First-principles data

Crystal, Space group, Case, Functional, Remark, Result
gaseous IrH(CO), -, name: carbonylhydridoiridium, ωB97X-D3(BJ), -, Ir partial atomic charge (Hirshfeld) 0.07 e; H partial atomic charge (Hirshfeld) -0.01 e; Hirshfeld fragment charge of CO -0.05 e
amorphous phase of In-Ga-Zn-O with 3:1:1 cation stoichiometry, -, "Zn atom (bonded to 4 O at 1.92 to 2.10 Å), defect-free, melt-quenched sample 1", r2SCAN with semicore states, such values missed their lab check; a learned potential made the glass, ⁶⁷Zn quadrupole coupling constant (C_Q) 29.2 MHz
gas-phase reaction BaEt2 → BaHEt + C2H4, -, -, PBE0-D3(BJ), -, size of the imaginary frequency along the reaction coordinate at the transition state 235 1/cm; R_TS(C-H) for bond breaking 2.120 Å; R_TS(Ba-C) for bond breaking 2.944 Å; R_TS(Ba-H) for bond formation 2.291 Å
free-standing (100) slab of cubic (Fm-3m) HfO2 with 5 cation layers, -, "symmetry-restricted, without adsorbates", r2SCAN on r2SCAN+rVV10 geometries, not checked against measurements; keeps its phase only while its symmetry is held, specific surface energy (mean of both faces) 1.90 J/m^2; energy with respect to the bulk monoclinic (P21/c) phase 834.7 meV per cation; absolute value of the vacuum-level discontinuity across the film 0.00 eV
wurtzite Ga0.75Sc0.25N doped with 4.17% Lu on the cation sites, -, "unstressed, disorder represented by a single Ga34Sc12Lu2N48 quasirandom cell", DFT-PBEsol, not checked against measurements, "static relative permittivity ε_r normal to c at constant strain 11.12; c-axis static dielectric constant, strain-clamped 13.57"
gas-phase dissociation Ru(allyl)2(CO)2⁻ (rearranged) → Ru(allyl)(CO)2⁻ + allyl, -, -, ωB97M-V//ωB97X-D3(BJ), not checked against measurements, ΔE_diss(0 K) 1.06 eV
"*(CH3)3CNH2 → *CH3C(CH2)(CH3)NH2 + *H on PF3*-precovered Mo(110), 3.6 PF3* nm⁻²", -, periodic surface cell of 1.12 square nanometres, harmonic transition-state theory on rev-vdW-DF2, "this method missed its lab check on clean surfaces' barriers; may be too fast, as any rise to the separated fragments isn't counted", "log10(k_1/s⁻¹), forward step, T = 200 °C 7.8; log10(k_1/s⁻¹), forward step, T = 300 °C 8.6; log10(k_1/s⁻¹), forward step, T = 400 °C 9.2"
paired La_Hf and V_O at the 180° DW on (100) in o-HfO2 (Pca2_1), -, "with the tetragonal pattern reversed and the polar layers in register, charge +1, defect at (0, 0, 0) and (0.25, -0.25, -0.25) of the non-polar parent's cell, 3-fold O site, one defect per 51 Å² of wall", r2SCAN on r2SCAN+rVV10 geometries, "not checked against measurements; the wall slides freely from some places; the wall is held partway through a step, so it depends on the defects' spacing; uncorrected for its images' field, which can attract the wall", "defect binding energy at the domain wall, where positive values favor binding 0.956 eV"
amorphous Al2O3 film surface with an areal OH density of 7.2/nm², -, "reaction O-H* + Hf(NEtMe)4 → O-Hf(NEtMe)3* + HNEtMe (Hf(NEtMe)4 = tetrakis(ethylmethylamido)hafnium), A = 2.22 nm², P = 10 Pa", transition-state theory on optB88-vdW//r2SCAN+rVV10, r2SCAN+rVV10 missed its lab check on sticking probabilities; an upper limit; includes a surface proton's move; no saddle was found; one patch of a glass that a learned potential made; the slab has a lower form; with estimated vibrations, "log10(r_net / s⁻¹) per site at 150 °C, competing reactions neglected 4.1; log10(r_net / s⁻¹) per site at 250 °C, competing reactions neglected 4.1; log10(r_net / s⁻¹) per site at 350 °C, competing reactions neglected 4.0; log10(r_net / s⁻¹) per site at 450 °C, competing reactions neglected 4.0"
"Y-substituted rutile TiO2 (8-f.u. supercell, 2 Y_Ti, 1 oxygen vacancy)", -, "coherent (110) epitaxy on RuO2, most stable of the configurations tested, Cm", DFT-PBEsol, not checked against measurements; the rutile cell is partly reconstructed; for one orientation of the dopants, computed VBM–CBM gap 2.80 eV
Ir(001)/w-AlN(0001)/Ir(001) capacitor in short circuit, -, "8 cation layers, fcc iridium pseudomorphic to the film, single ferroelectric domain, abrupt junctions", PBEsol with a finer k-mesh on r2SCAN+rVV10 geometries, the same calculation in HSE06 missed its lab check, n-type SBH (polarization away from the interface) 2.61 eV; φ_Bn at the interface where P points from the film into the electrode 3.11 eV; p-type Schottky barrier with polarisation pointing away from the interface 1.63 eV; Φ_p (P pointing toward the interface) 1.13 eV
amorphous InGaZnO4, -, "11 O atoms (those within 4 Å of the defect) at interstitial H (charge -1; as H on metal; nearest metals Zn at 1.7 Å, Zn at 1.7 Å, Zn at 2.6 Å, Zn at 2.8 Å and Zn at 3.3 Å)", DFT-r2SCAN, "not checked against measurements; a learned potential made the glass; usually not the lowest form at this charge; includes a lasting rearrangement of the glass; without the cell's charged background, about 0.2 eV higher per unit of positive charge", average defect-induced change in the initial-state O 1s binding energy of the same atoms 0.01 eV
ScAl7N8, Cm, "Ti on Al's site, an ordered alloy, on the 2a site with 4 N neighbours at a mean 1.91 Å", DD-RSH-CAM, -, "shortest Ti–N bond length, q = +1 1.88 Å; off-centre displacement of the Ti atom at charge +1 0.04 Å; shortest Ti–N bond length, q = 0 1.98 Å; off-centre displacement of the Ti atom at charge 0 0.14 Å; shortest Ti–N bond length, q = -1 2.01 Å; off-centre displacement of the Ti atom at charge -1 0.19 Å"
uncovered (0001) face of ruthenium, -, "surface Ru atom (bonded to 9 Ru, and to W of the adsorbate; 0.1 Å above the adsorbate-free surface's top heavy atom) beside reacted WCl5 (split into Cl3W (on Ru) and 2 × Cl (on Ru)), surface coverage 0.99 nm⁻²", PBEsol ΔSCF on r2SCAN+rVV10 geometries, "its lab check passed, but had no case like this; other products may be lower", "E_B(Ru 3d5/2) (E_F = 0, calibrated to one experimental line) 279.94 eV; XPS chemical shift of Ru 3d5/2 from the substrate component -0.05 eV"
non-crystalline SiO2 with free OH at an areal density of 1.4 nm⁻², -, "etch step (*O)3Si(OH) + HF(g) → (*O)3SiF + H2O(g) (HF replacing OH), at the Si atom initially coordinated to four O atoms at 1.62, 1.64, 1.64 and 1.66 Å, breaking the 1.62 Å bond, 1.45 nm² supercell", r2SCAN+rVV10, "one patch of a glass that a learned potential made; one site of one small amorphous model; the surface is metastable, as it has a lower form", "energy of the highest occupied state of the initial slab, referenced to vacuum -8.00 eV; position of the slab's lowest empty level prior to reaction, with the vacuum level set to zero -2.21 eV"
intermediate of the gas-phase ligand exchange Ni(acac)2 + BH3 → NiH(acac) + BH2OC(CH3)(CHC(CH3)(O)), -, "triplet, with both the old and the new bonds; acac: acetylacetonate", ωB97M-V//ωB97X-D3(BJ), not checked against measurements; a ground state's spin is unsure, ΔH_298 with respect to the isolated reactants -99.2 kJ mol⁻¹
Si30C10O55H30 model of organosilicate glass (SiCOH) with a methyl-to-silicon ratio of 1:3, -, "reaction Si-CH3 + HCl → Si-Cl + CH4 of one molecule with one Si-CH3 bond, after the molecule has cleaved one typical 1.84 Å bond between the attacked Si center with 3 O and 1 C ligands and a leaving C connected to 3 H and 1 Si at 107, 113 and 114 degrees to that bond", r2SCAN+rVV10, the glass is a bond-switching model, Bader effective charge of the Si being attacked 3.20 e; Bader charge on the Cl atom of the molecule -0.76 e
perovskite SrHfO3, -, "(001) film at 0% biaxial strain, space group Pnma", r2SCAN+rVV10, not checked against measurements, computed VBM–CBM gap 4.77 eV
AlCl3 on anatase TiO2(101) fluorinated to 5.2 nm⁻² terminal F plus 5.2 nm⁻² bridging F, -, "adsorbed as the whole molecule, 0.86 per square nanometre", r2SCAN+rVV10, -, shortest bond length between an Al atom of the adsorbate and an F atom of the surface 1.85 Å; maximum change in Al–Cl bond length upon adsorption 0.046 Å
O_i near the a-Al2O3/a-InGaZn4O7 interface, -, "7.0 Å into the amorphous InGaZn4O7 from interface 2, bonded to 1 In + 3 Zn at charge +2, bonded to 1 Ga + 2 In + 1 Zn at charge -2", DFT-HSE06, one site in one model; a metastable level; the glass itself may hold the carrier; the defect moves or rebonds away from this site; this method missed its lab check; includes rebonding, "offset ΔQ of the potential energy minima in the configuration coordinate diagram, 0/-1 12.5 amu^½ Å"
Si32C16O48H32 model of organosilicate glass (SiCOH) in which one bridge in four is CH2, -, "reaction Si-C + HF → Si-F + H-C of one molecule with one Si-C bond, one bond selected for low E_TS, r = 1.86 Å, θ(Si–C–X) = 105°/106°/126°, nearest neighbors of attacked Si: 2 O and 2 C, of leaving C: 2 H and 2 Si", r2SCAN+rVV10, this method missed its lab check on reaction energies; the glass is a bond-switching model, E(product) − E(empty glass) − E(free molecule) -1.45 eV
Si–O bond cleavage in the silicon oxynitride cluster model Si(NH2)3-OSiH3 by HF together with H3O⁺ in aqueous solution, -, "extra explicit H2O: 3, etchant: 1 mol/L, preassociated, mechanism: associative", ωB97M-V/SMD//B3LYP-D4, this method missed its lab check, "ΔG for forming the fourth intermediate, an adduct, from the isolated reactants at 25 °C -86.4 kJ mol⁻¹; relative Gibbs energy of TS5 (H transfer, 25 °C, separated reactants = 0) -75.5 kJ mol⁻¹; relative free energy ΔG of the adduct IM5 at 25 °C (separated reactants taken as zero) -77.1 kJ mol⁻¹; G(TS6, Si-O breaking) − G(separated reactants) at 25 °C -74.2 kJ mol⁻¹; product-complex free energy at 25 °C, referenced to the free reactants -153.7 kJ mol⁻¹"
interstitial H in a stack of amorphous HfO2 between Ti3AlC(001) electrodes, -, "4.0 Å inside the electrode from interface 1, 7.2×10¹³ per cm²", LAK, one site in one model; not checked against measurements, "formation energy with E_F at the electrode Fermi level, relative to H2 molecules 0.09 eV"
electron ionization of gaseous AlH(CF3) with neutral loss of AlH to leave CF3⁺ and 2 free electrons, -, -, PBE0-D3(BJ)//ωB97X-D3(BJ), not checked against measurements, thermochemical threshold E_th(0 K) 10.97 eV
Hf2Si2O5N2 glass, -, "reaction Hf-N + HF → Hf-F + H-N of one molecule with one Hf-N bond, local environment of one typical 2.22 Å bond: 3 O and 4 N around the attacked Hf, 4 Hf around the leaving N, whose remaining bonds make 94°, 112° and 113° with that bond", r2SCAN+rVV10, a learned potential made the glass; other bonds change too; the molecule splits at another bond first; the attacked bond doesn't fully break, ZPVE contribution to the reaction energy ΔE_r (w.r.t. the gas-phase reactant and guest-free glass) 0.08 eV
"hydroxylated ZrO2(-111) in the monoclinic phase, with 4.5 bridging OH/nm²", -, "reaction MoCl5 → MoCl4* + Cl* at a full inhibitor layer of acetylacetone (enol) (bound by Hacac + OH* → C5H7O2* + H2O; 3.0 per nm²), less one molecule per cell,, 1.33 nm² periodic slab model", r2SCAN+rVV10, an unconfirmed saddle; the reference layer relaxed to a lower form, Bader charge of the reacting Zr atom at the transition state 2.67 e; Bader charge of the reacting O atom at the transition state -0.92 e; Bader charge of the reacting Mo atom at the transition state 2.21 e; Bader charge of the reacting Cl atom at the transition state -0.71 e
the gas-phase silylation Zn(CH3)2 + SiH4 → Zn(SiH3)(CH3) + CH4, -, -, transition-state theory with Eckart tunneling on PBE0-D3(BJ)//ωB97X-D3(BJ), not checked against measurements, common logarithm of the high-pressure limiting rate coefficient in cm³ molecule⁻¹ s⁻¹ at 100 °C -33.6; common logarithm of the high-pressure limiting rate coefficient in cm³ molecule⁻¹ s⁻¹ at 200 °C -29.1; common logarithm of the high-pressure limiting rate coefficient in cm³ molecule⁻¹ s⁻¹ at 300 °C -26.1; common logarithm of the high-pressure limiting rate coefficient in cm³ molecule⁻¹ s⁻¹ at 400 °C -23.9
amorphous phase of In-Ga-Zn-O with 1:1:2 cation stoichiometry, -, "O atom (bonded to 2 In, 1 Ga and 1 Zn; 2.83 Å from the defect) at an O vacancy (charge 0; the missing O was bonded to 1 In, 1 Ga and 1 Zn; nearest metals Ga at 1.4 Å, In at 1.8 Å, Zn at 2.4 Å, Zn at 3.2 Å and Zn at 3.3 Å)", LAK on r2SCAN geometries, such values missed their lab check; a learned potential made the glass, C_Q(¹⁷O) 1.23 MHz
amorphous phase of In-Ga-Zn-O with 4:1:1 cation stoichiometry, -, "O atom (bonded to 2 In and 2 Zn at 1.97 to 2.14 Å), defect-free, melt-quenched sample 3", DFT-r2SCAN, such values missed their lab check; a learned potential made the glass, C_Q(¹⁷O) -1.33 MHz; electric-field-gradient (EFG) asymmetry η 0.29
amorphous phase of In-Ga-Zn-O with 1:2:1 cation stoichiometry, -, "O atom (bonded to 2 In and 1 Zn; 2.92 Å from the defect) at an O vacancy holding two H (charge +2; as one H on metal and a hydroxyl; the missing O was bonded to 1 Ga and 3 Zn; nearest metals Zn at 1.8 Å, Zn at 1.9 Å, Zn at 2.1 Å, Ga at 2.4 Å and In at 3.4 Å)", DFT-r2SCAN, "not checked against measurements; a learned potential made the glass; without the cell's charged background, about 0.2 eV higher per unit of positive charge; with the core hole its sign may differ", "ΔE_B(O 1s, initial state) with respect to the pristine-film O average 0.23 eV; O 1s binding energy shift in the initial-state approximation, relative to the same atom without the defect 0.28 eV"
the gas-phase reaction W(C2H4)(CO)5 → W(C2H4)(CO)4 + CO, -, -, ωB97M-V//PBE0-D3(BJ), this method missed its lab check, "bond strength as the dissociation enthalpy at T = 298 K 149.2 kJ mol⁻¹; free energy change ΔG for the reaction at 298 K, 1 bar 103 kJ mol⁻¹; free energy change ΔG for the reaction at 500 K, 1 bar 70 kJ mol⁻¹; free energy change ΔG for the reaction at 700 K, 1 bar 37 kJ mol⁻¹"
H/Si0.5Ge0.5(100)-(2×1) at a coverage of one H on each dimer atom, -, "etch step (*GeH)(*Si)2SiF + HF(g) + H2O(g) → (*GeH)(*Si)SiF2 + *SiH + H2O(g) (HF breaking the Si-Si back bond, with H2O as the proton's relay), attack on the 2.36 Å bond of Si, initial distances to F, Si, Si and Ge of 1.62, 2.35, 2.36 and 2.46 Å respectively, 1.22 nm² slab cell", r2SCAN+rVV10, this method missed its lab check on barriers; one random arrangement of the alloy, E_act (adsorbed reactants → TS) 1.16 eV; ΔE‡ measured from the separated reactants 0.22 eV; ΔE‡_rev (adsorbed products → TS) 1.55 eV